compound & symmetry & functional & result & experiment \\
\hline
Ca2SnS4 & P2/m & DD-r2SCANH with spin-orbit coupling & excess of the least direct gap over the band gap by DD-r2SCANH 0.00 eV & - \\
PtAgC & P-3 & r2SCAN & density 12.32 g/cm³; energy above competing phases 49 meV/atom; cohesive energy 5.39 eV/atom; states at Fermi level 0.32 per eV per atom & - \\
FeNiSi & Pnma & r2SCAN & bulk modulus 183 GPa & - \\
Ca2Tc3O8 & C2/m & HSE06 & energy of formation -2.1 eV/atom & - \\
SrAu2S2 & I41/amd & r2SCAN & density 7.42 g/cm³; cohesive energy 3.96 eV/atom & - \\
In2Al3N5 & P63/mmc & r2SCAN & energy of formation -0.7 eV/atom & - \\
Al2MoTe4 & P21/m & r2SCAN+rVV10 & net moment 0.0 μB/atom & - \\
CuGe2Sb2 & I41/amd & r2SCAN+rVV10 & net moment 0.0 μB/atom & - \\
Mo3Cr & Pm-3n & r2SCAN & density 9.48 g/cm³; cohesive energy 4.93 eV/atom; states at Fermi level 0.639 per eV per atom & - \\
Pd3Ge2O5 & C2/m & r2SCAN & volume 11 Å³/atom & - \\
NaInSe2 & R-3m & r2SCAN+rVV10 & energy of formation -1.0 eV/atom & - \\
Nb6VGe & Pm-3 & r2SCAN & bulk modulus 178 GPa & - \\
CuFeO2 (cuprous ferrite) & Pna21 & r2SCAN+U & shear modulus 22 GPa; Young's modulus 63 GPa & - \\
TiMnSb & P4/nmm & r2SCAN & bulk modulus 87 GPa & - \\
RuO3 (ruthenium trioxide) & P21/c & HSE06+D3 & energy of formation -0.4 eV/atom & - \\
Cr3S4 & I41/amd & r2SCAN & energy of formation -1.0 eV/atom & Cr3S4 (brezinaite, C2/m): formation enthalpy -599.2 kJ/mol (298.15 K) \\